First-principles data

According to DFT-LDA, TiO₂:Al (rutile, 2 Al_Ti + 1 V_O in 8 f.u.) (lowest arrangement found, (101) film strained 50% of the way to the lattice of SnO2, space group P1, the ideal rutile cell's axes) (remark: not checked against measurements; the film keeps a shear from its dopants' order) has a cell length a of 4.589 Å, a lattice constant b of 4.615 Å and a unit cell parameter c of 2.909 Å.
According to r2SCAN+rVV10, Ti-alloyed polar Pca2₁ Hf₀.₅Zr₀.₅O₂ with Ti on 12.5% of cation sites ((001) film at -2% biaxial strain, one quasi-random Hf14Zr14Ti4O64 cell) (remark: not checked against measurements) has an a-axis lattice parameter of 5.131 Å, a b of 4.896 Å and a c lattice parameter of 5.096 Å.
According to HSE06 hybrid DFT, wurtzite ZnO with Mn on 4.17% of the cation sites (stress-free, one quasi-random Zn46Mn2O48 cell) (remark: not checked against measurements) has an a-axis lattice parameter of 3.255 Å and a c lattice parameter of 5.228 Å.
At the r2SCAN meta-GGA level, rock salt GaN with Zn on 8.33% of the cation sites and Sn on 8.33% of the cation sites (stress-free, one quasi-random Ga40Zn4Sn4N48 cell) (remark: not checked against measurements) shows an a-axis lattice parameter of 4.265 Å.
According to DFT-LDA, layered hexagonal (held flat) AlN with Mg on 25% of the cation sites and Hf on 25% of the cation sites, with the dopants filling adjacent basal planes in turn (stress-free, Al24Mg12Hf12N48 cell) (remark: not checked against measurements) has an a-axis lattice parameter of 3.509 Å and a c lattice parameter of 4.205 Å.
At the GGA-PBEsol level, table salt (Fm3̄m) shows an a-axis length of 5.610 Å. As measured, NaCl (Fm-3m) has a = 5.64 Å (cubic).
At the DFT-LDA level, N/Cl anion-codoped Pca21 ZrO₂, N on 3.12% and Cl on 3.12% of the anion sublattice (stress-free, Zr32O60N2Cl2 cell) (remark: not checked against measurements) shows an a-axis lattice parameter of 5.244 Å, a b of 5.051 Å and a c lattice parameter of 5.058 Å.
According to r2SCAN meta-GGA, cubic rocksalt (B1) AlN with magnesium and germanium substituting 4.17% and 4.17% of the cations, respectively (stress-free, one quasi-random Al44Mg2Ge2N48 cell) (remark: not checked against measurements) has an a-axis lattice parameter of 4.055 Å.
At the r2SCAN+rVV10 level, magnesium and zirconium co-doped AlN, hexagonal BN-like polymorph with planarity enforced, 8.33% and 8.33% of cation sites respectively (clamped to the wurtzite phase's (0001) plane at -1% biaxial strain, one quasi-random Al40Mg4Zr4N48 cell) (remark: not checked against measurements) shows an a-axis lattice parameter of 3.142 Å and a c lattice parameter of 4.552 Å.
According to r2SCAN+rVV10, Li+Al co-substituted ZnO in the zinc blende structure (cation site fractions: Li 8.33%, Al 8.33%) (stress-free, one quasi-random Zn40Li4Al4O48 cell) (remark: not checked against measurements) has an a-axis lattice parameter of 4.503 Å.
At the GGA-PBEsol level, layered hexagonal (held flat) GaN with Mg on 6.25% of the cation sites and Mo on 2.08% of the cation sites (stress-free, one quasi-random Ga44Mg3MoN48 cell) (remark: not checked against measurements) shows an a-axis lattice parameter of 3.327 Å and a c lattice parameter of 4.687 Å.